Relaxed structures from a DFT study of SiHCl3 adsorbed on Si-terminated TaSi2(10-12) precovered with 7.9 Si per nm²

They can include metastable forms and reference structures, such as a clean host or a free molecule. Learned potentials proposed many of the starting structures, and made any amorphous part.

A slab (Cl3HSi73Ta27), relaxed in rev-vdW-DF2 with the first 45 atoms held:
104
Lattice="14.3049 0 0 -4.6427 10.6756 0 0 0 25" pbc="T T F"
Si 10.787 1.638 6
Si 6.519 2.264 6.038
Si -0.298 5.197 6
Si 9.74 5.822 6.038
Si 2.923 8.755 6
Si -1.344 9.381 6.038
Si 13.721 0.529 6.488
Si 2.636 4.087 6.488
Si 5.857 7.646 6.488
Ta 8.317 0.564 6.88
Si 4.068 1.101 6.86
Ta 11.538 4.123 6.88
Si 7.289 4.66 6.86
Ta 0.454 7.681 6.88
Si 10.509 8.218 6.86
Ta 0.257 3.004 7.31
Ta 3.478 6.563 7.31
Ta 6.698 10.121 7.31
Ta 1.67 0.107 7.74
Ta 4.891 3.665 7.74
Ta 8.112 7.224 7.74
Si 9.069 3.049 7.759
Si -2.015 6.607 7.759
Si 1.205 10.166 7.759
Si 12.182 1.921 8.132
Si 1.098 5.48 8.132
Si 4.319 9.038 8.132
Si 6.761 2.045 8.581
Si 2.493 2.671 8.62
Si 9.981 5.604 8.581
Si 5.714 6.229 8.62
Si -1.103 9.162 8.581
Si 8.935 9.788 8.62
Si 9.695 0.936 9.069
Si -1.389 4.494 9.069
Si 1.831 8.053 9.069
Si 0.042 1.508 9.442
Si 3.263 5.067 9.442
Si 6.483 8.625 9.442
Ta 4.291 0.971 9.461
Ta 7.512 4.53 9.461
Ta 10.733 8.088 9.461
Ta 10.536 3.411 9.891
Ta -0.548 6.97 9.891
Ta 2.672 10.528 9.891
Ta 11.946 0.504 10.325
Si 5.057 3.451 10.305
Ta 0.861 4.063 10.325
Si 8.279 7.009 10.305
Ta 4.082 7.621 10.325
Si -2.805 10.568 10.307
Si 8.16 2.299 10.703
Si 11.381 5.857 10.706
Si 0.296 9.416 10.706
Si 2.764 2.492 11.162
Si 12.767 3.042 11.193
Si 5.985 6.052 11.162
Si 1.683 6.598 11.191
Si 9.207 9.61 11.164
Si 4.906 10.158 11.186
Si 5.659 1.315 11.657
Si 8.882 4.873 11.659
Si -2.204 8.431 11.663
Ta 0.343 1.432 12.039
Ta 3.565 4.991 12.042
Ta 6.787 8.549 12.042
Si 10.322 1.956 12.159
Si -0.762 5.516 12.16
Si 2.459 9.073 12.156
Ta 3.268 0.27 12.434
Ta 6.488 3.829 12.43
Ta 9.706 7.388 12.433
Ta 7.873 0.91 12.856
Ta 11.094 4.47 12.866
Ta 0.012 8.027 12.863
Si 12.018 0.364 12.966
Si 0.93 3.921 12.97
Si 4.152 7.479 12.97
Si 4.222 2.718 13.263
Si 7.44 6.274 13.265
Si -3.641 9.833 13.271
Si 12.999 2.942 13.727
Si 8.806 3.268 13.704
Si 1.913 6.496 13.722
Si -2.277 6.827 13.709
Si 5.123 10.044 13.709
Si 0.953 10.387 13.702
Si 1.844 1.802 14.282
Si 5.073 5.364 14.282
Si 8.283 8.926 14.286
Si 13.743 0.792 14.691
Si 6.625 2.271 14.739
Si 2.649 4.348 14.699
Si 9.836 5.828 14.741
Si 5.868 7.909 14.706
Si -1.194 9.401 14.757
Si 3.977 1.033 15.198
Si 7.194 4.566 15.202
Si 10.398 8.127 15.198
H 10.568 1.517 15.622
Si 10.303 1.495 17.077
Cl 8.584 0.452 17.464
Cl 10.106 3.418 17.753
Cl 11.859 0.58 18.041

A slab (Cl3HSi73Ta27), relaxed in rev-vdW-DF2 with the first 45 atoms held:
104
Lattice="14.3049 0 0 -4.6427 10.6756 0 0 0 25" pbc="T T F"
Si 10.787 1.638 6
Si 6.519 2.264 6.038
Si -0.298 5.197 6
Si 9.74 5.822 6.038
Si 2.923 8.755 6
Si -1.344 9.381 6.038
Si 13.721 0.529 6.488
Si 2.636 4.087 6.488
Si 5.857 7.646 6.488
Ta 8.317 0.564 6.88
Si 4.068 1.101 6.86
Ta 11.538 4.123 6.88
Si 7.289 4.66 6.86
Ta 0.454 7.681 6.88
Si 10.509 8.218 6.86
Ta 0.257 3.004 7.31
Ta 3.478 6.563 7.31
Ta 6.698 10.121 7.31
Ta 1.67 0.107 7.74
Ta 4.891 3.665 7.74
Ta 8.112 7.224 7.74
Si 9.069 3.049 7.759
Si -2.015 6.607 7.759
Si 1.205 10.166 7.759
Si 12.182 1.921 8.132
Si 1.098 5.48 8.132
Si 4.319 9.038 8.132
Si 6.761 2.045 8.581
Si 2.493 2.671 8.62
Si 9.981 5.604 8.581
Si 5.714 6.229 8.62
Si -1.103 9.162 8.581
Si 8.935 9.788 8.62
Si 9.695 0.936 9.069
Si -1.389 4.494 9.069
Si 1.831 8.053 9.069
Si 0.042 1.508 9.442
Si 3.263 5.067 9.442
Si 6.483 8.625 9.442
Ta 4.291 0.971 9.461
Ta 7.512 4.53 9.461
Ta 10.733 8.088 9.461
Ta 10.536 3.411 9.891
Ta -0.548 6.97 9.891
Ta 2.672 10.528 9.891
Ta 11.945 0.504 10.326
Si 5.057 3.451 10.303
Ta 0.862 4.063 10.324
Si 8.279 7.011 10.309
Ta 4.083 7.621 10.326
Si -2.806 10.568 10.305
Si 8.16 2.299 10.705
Si 11.38 5.857 10.706
Si 0.297 9.415 10.705
Si 2.764 2.491 11.16
Si 12.769 3.038 11.188
Si 5.987 6.053 11.166
Si 1.684 6.601 11.19
Si 9.204 9.607 11.164
Si 4.903 10.162 11.193
Si 5.66 1.313 11.657
Si 8.88 4.876 11.665
Si -2.203 8.432 11.657
Ta 0.348 1.432 12.039
Ta 3.562 4.989 12.039
Ta 6.78 8.548 12.041
Si 10.322 1.957 12.161
Si -0.761 5.514 12.155
Si 2.462 9.075 12.16
Ta 3.268 0.269 12.433
Ta 6.484 3.827 12.425
Ta 9.709 7.387 12.441
Ta 7.872 0.914 12.865
Ta 11.099 4.467 12.861
Ta 0.012 8.029 12.862
Si 12.014 0.36 12.972
Si 0.936 3.924 12.965
Si 4.154 7.477 12.969
Si 4.223 2.714 13.262
Si 7.442 6.274 13.277
Si -3.643 9.835 13.261
Si 13.006 2.94 13.714
Si 8.801 3.277 13.703
Si 1.914 6.502 13.721
Si -2.261 6.832 13.698
Si 5.127 10.054 13.726
Si 0.947 10.384 13.704
Si 1.852 1.81 14.283
Si 5.057 5.354 14.271
Si 8.275 8.912 14.287
Si 13.746 0.788 14.686
Si 6.606 2.276 14.734
Si 2.644 4.35 14.701
Si 5.862 7.91 14.709
Si -1.237 9.387 14.746
Si 9.959 5.848 14.781
Si 3.973 1.01 15.198
Si 7.172 4.576 15.195
Si 10.418 8.17 15.202
H 10.606 1.879 15.586
Si 10.771 1.899 17.055
Cl 12.151 3.316 17.582
Cl 11.383 0.054 17.702
Cl 8.978 2.354 17.933

A slab (Cl3HSi73Ta27), relaxed in rev-vdW-DF2 with the first 45 atoms held:
104
Lattice="14.3049 0 0 -4.6427 10.6756 0 0 0 25" pbc="T T F"
Si 10.787 1.638 6
Si 6.519 2.264 6.038
Si -0.298 5.197 6
Si 9.74 5.822 6.038
Si 2.923 8.755 6
Si -1.344 9.381 6.038
Si 13.721 0.529 6.488
Si 2.636 4.087 6.488
Si 5.857 7.646 6.488
Ta 8.317 0.564 6.88
Si 4.068 1.101 6.86
Ta 11.538 4.123 6.88
Si 7.289 4.66 6.86
Ta 0.454 7.681 6.88
Si 10.509 8.218 6.86
Ta 0.257 3.004 7.31
Ta 3.478 6.563 7.31
Ta 6.698 10.121 7.31
Ta 1.67 0.107 7.74
Ta 4.891 3.665 7.74
Ta 8.112 7.224 7.74
Si 9.069 3.049 7.759
Si -2.015 6.607 7.759
Si 1.205 10.166 7.759
Si 12.182 1.921 8.132
Si 1.098 5.48 8.132
Si 4.319 9.038 8.132
Si 6.761 2.045 8.581
Si 2.493 2.671 8.62
Si 9.981 5.604 8.581
Si 5.714 6.229 8.62
Si -1.103 9.162 8.581
Si 8.935 9.788 8.62
Si 9.695 0.936 9.069
Si -1.389 4.494 9.069
Si 1.831 8.053 9.069
Si 0.042 1.508 9.442
Si 3.263 5.067 9.442
Si 6.483 8.625 9.442
Ta 4.291 0.971 9.461
Ta 7.512 4.53 9.461
Ta 10.733 8.088 9.461
Ta 10.536 3.411 9.891
Ta -0.548 6.97 9.891
Ta 2.672 10.528 9.891
Ta 11.946 0.504 10.325
Si 5.057 3.451 10.305
Ta 0.861 4.063 10.325
Si 8.279 7.009 10.305
Ta 4.082 7.621 10.325
Si -2.805 10.568 10.306
Si 8.16 2.299 10.703
Si 11.381 5.857 10.706
Si 0.296 9.416 10.706
Si 2.764 2.492 11.163
Si 12.767 3.042 11.193
Si 5.985 6.052 11.163
Si 1.683 6.599 11.191
Si 9.207 9.61 11.163
Si 4.905 10.158 11.186
Si 5.659 1.315 11.658
Si 8.882 4.873 11.66
Si -2.204 8.431 11.662
Ta 0.343 1.432 12.039
Ta 3.564 4.991 12.041
Ta 6.786 8.55 12.042
Si 10.321 1.956 12.159
Si -0.762 5.516 12.16
Si 2.459 9.073 12.157
Ta 3.268 0.27 12.434
Ta 6.488 3.829 12.43
Ta 9.707 7.388 12.433
Ta 7.873 0.91 12.856
Ta 11.095 4.47 12.865
Ta 0.011 8.027 12.864
Si 12.018 0.364 12.965
Si 0.93 3.921 12.97
Si 4.152 7.479 12.97
Si 4.222 2.717 13.264
Si 7.441 6.275 13.267
Si -3.641 9.833 13.269
Si 12.999 2.941 13.727
Si 8.806 3.268 13.705
Si 1.913 6.498 13.722
Si -2.276 6.827 13.707
Si 5.123 10.044 13.71
Si 0.952 10.387 13.703
Si 1.845 1.802 14.281
Si 5.071 5.362 14.282
Si 8.283 8.927 14.287
Si 13.743 0.791 14.691
Si 6.631 2.272 14.74
Si 2.649 4.349 14.699
Si 9.845 5.829 14.744
Si 5.869 7.909 14.707
Si -1.204 9.399 14.754
Si 3.976 1.03 15.197
Si 7.193 4.569 15.202
Si 10.401 8.13 15.199
H 10.576 1.513 15.624
Si 10.321 1.507 17.081
Cl 8.593 0.488 17.488
Cl 10.151 3.438 17.74
Cl 11.874 0.582 18.042

A slab (Cl3HSi73Ta27), relaxed in rev-vdW-DF2 with the first 45 atoms held:
104
Lattice="14.3049 0 0 -4.6427 10.6756 0 0 0 25" pbc="T T F"
Si 10.787 1.638 6
Si 6.519 2.264 6.038
Si -0.298 5.197 6
Si 9.74 5.822 6.038
Si 2.923 8.755 6
Si -1.344 9.381 6.038
Si 13.721 0.529 6.488
Si 2.636 4.087 6.488
Si 5.857 7.646 6.488
Ta 8.317 0.564 6.88
Si 4.068 1.101 6.86
Ta 11.538 4.123 6.88
Si 7.289 4.66 6.86
Ta 0.454 7.681 6.88
Si 10.509 8.218 6.86
Ta 0.257 3.004 7.31
Ta 3.478 6.563 7.31
Ta 6.698 10.121 7.31
Ta 1.67 0.107 7.74
Ta 4.891 3.665 7.74
Ta 8.112 7.224 7.74
Si 9.069 3.049 7.759
Si -2.015 6.607 7.759
Si 1.205 10.166 7.759
Si 12.182 1.921 8.132
Si 1.098 5.48 8.132
Si 4.319 9.038 8.132
Si 6.761 2.045 8.581
Si 2.493 2.671 8.62
Si 9.981 5.604 8.581
Si 5.714 6.229 8.62
Si -1.103 9.162 8.581
Si 8.935 9.788 8.62
Si 9.695 0.936 9.069
Si -1.389 4.494 9.069
Si 1.831 8.053 9.069
Si 0.042 1.508 9.442
Si 3.263 5.067 9.442
Si 6.483 8.625 9.442
Ta 4.291 0.971 9.461
Ta 7.512 4.53 9.461
Ta 10.733 8.088 9.461
Ta 10.536 3.411 9.891
Ta -0.548 6.97 9.891
Ta 2.672 10.528 9.891
Ta 11.946 0.504 10.324
Si 5.058 3.452 10.309
Ta 0.862 4.062 10.326
Si 8.278 7.009 10.304
Ta 4.081 7.621 10.326
Si -2.807 10.568 10.303
Si 8.159 2.299 10.706
Si 11.382 5.857 10.705
Si 0.296 9.416 10.705
Si 2.766 2.494 11.167
Si 12.768 3.043 11.19
Si 5.983 6.047 11.163
Si 1.682 6.603 11.193
Si 9.206 9.608 11.16
Si 4.905 10.155 11.188
Si 5.659 1.317 11.666
Si 8.881 4.874 11.656
Si -2.203 8.43 11.657
Ta 0.341 1.431 12.039
Ta 3.559 4.989 12.041
Ta 6.789 8.549 12.039
Si 10.324 1.955 12.154
Si -0.759 5.516 12.16
Si 2.459 9.073 12.162
Ta 3.263 0.268 12.425
Ta 6.489 3.828 12.442
Ta 9.709 7.386 12.433
Ta 7.879 0.907 12.861
Ta 11.096 4.471 12.862
Ta 0.008 8.031 12.865
Si 12.019 0.365 12.965
Si 0.934 3.918 12.969
Si 4.15 7.476 12.971
Si 4.222 2.716 13.279
Si 7.44 6.277 13.259
Si -3.641 9.83 13.263
Si 13 2.946 13.722
Si 8.826 3.274 13.696
Si 1.905 6.493 13.725
Si -2.275 6.824 13.704
Si 5.142 10.054 13.714
Si 0.937 10.394 13.704
Si 1.835 1.794 14.27
Si 5.056 5.352 14.288
Si 8.295 8.927 14.284
Si 13.727 0.792 14.7
Si 2.642 4.351 14.709
Si 9.835 5.825 14.743
Si 5.883 7.902 14.685
Si -1.262 9.393 14.733
Si 6.754 2.293 14.785
Si 3.949 1.017 15.195
Si 7.205 4.615 15.203
Si 10.413 8.122 15.198
H 2.738 8.979 15.584
Si 2.899 8.987 17.055
Cl 4.286 10.393 17.592
Cl 3.5 7.135 17.691
Cl 1.108 9.448 17.93

A slab (Cl3HSi73Ta27), relaxed in rev-vdW-DF2 with the first 45 atoms held:
104
Lattice="14.3049 0 0 -4.6427 10.6756 0 0 0 25" pbc="T T F"
Si 10.787 1.638 6
Si 6.519 2.264 6.038
Si -0.298 5.197 6
Si 9.74 5.822 6.038
Si 2.923 8.755 6
Si -1.344 9.381 6.038
Si 13.721 0.529 6.488
Si 2.636 4.087 6.488
Si 5.857 7.646 6.488
Ta 8.317 0.564 6.88
Si 4.068 1.101 6.86
Ta 11.538 4.123 6.88
Si 7.289 4.66 6.86
Ta 0.454 7.681 6.88
Si 10.509 8.218 6.86
Ta 0.257 3.004 7.31
Ta 3.478 6.563 7.31
Ta 6.698 10.121 7.31
Ta 1.67 0.107 7.74
Ta 4.891 3.665 7.74
Ta 8.112 7.224 7.74
Si 9.069 3.049 7.759
Si -2.015 6.607 7.759
Si 1.205 10.166 7.759
Si 12.182 1.921 8.132
Si 1.098 5.48 8.132
Si 4.319 9.038 8.132
Si 6.761 2.045 8.581
Si 2.493 2.671 8.62
Si 9.981 5.604 8.581
Si 5.714 6.229 8.62
Si -1.103 9.162 8.581
Si 8.935 9.788 8.62
Si 9.695 0.936 9.069
Si -1.389 4.494 9.069
Si 1.831 8.053 9.069
Si 0.042 1.508 9.442
Si 3.263 5.067 9.442
Si 6.483 8.625 9.442
Ta 4.291 0.971 9.461
Ta 7.512 4.53 9.461
Ta 10.733 8.088 9.461
Ta 10.536 3.411 9.891
Ta -0.548 6.97 9.891
Ta 2.672 10.528 9.891
Ta 11.945 0.504 10.326
Si 5.057 3.451 10.303
Ta 0.862 4.063 10.324
Si 8.279 7.011 10.309
Ta 4.083 7.621 10.326
Si -2.806 10.568 10.305
Si 8.16 2.299 10.705
Si 11.38 5.857 10.706
Si 0.297 9.415 10.705
Si 2.764 2.491 11.16
Si 12.769 3.038 11.188
Si 5.987 6.053 11.167
Si 1.684 6.601 11.19
Si 9.204 9.607 11.163
Si 4.903 10.162 11.194
Si 5.66 1.313 11.657
Si 8.88 4.876 11.665
Si -2.203 8.432 11.657
Ta 0.347 1.432 12.038
Ta 3.562 4.989 12.039
Ta 6.779 8.548 12.041
Si 10.322 1.957 12.161
Si -0.761 5.514 12.155
Si 2.462 9.075 12.16
Ta 3.268 0.269 12.433
Ta 6.484 3.827 12.425
Ta 9.709 7.387 12.441
Ta 7.872 0.915 12.865
Ta 11.099 4.467 12.861
Ta 0.012 8.029 12.862
Si 12.013 0.359 12.971
Si 0.936 3.924 12.964
Si 4.155 7.478 12.969
Si 4.222 2.713 13.262
Si 7.442 6.274 13.278
Si -3.643 9.835 13.261
Si 13.007 2.94 13.714
Si 8.8 3.277 13.703
Si 1.914 6.503 13.721
Si -2.26 6.832 13.698
Si 5.126 10.053 13.726
Si 0.946 10.384 13.704
Si 1.852 1.809 14.284
Si 5.056 5.354 14.271
Si 8.276 8.912 14.287
Si 13.745 0.787 14.685
Si 6.603 2.276 14.733
Si 2.644 4.35 14.701
Si 5.863 7.909 14.709
Si -1.24 9.386 14.745
Si 9.963 5.849 14.781
Si 3.972 1.009 15.198
Si 7.17 4.575 15.195
Si 10.42 8.17 15.202
H 10.608 1.904 15.579
Si 10.772 1.914 17.049
Cl 12.174 3.307 17.582
Cl 11.356 0.058 17.688
Cl 8.987 2.395 17.928
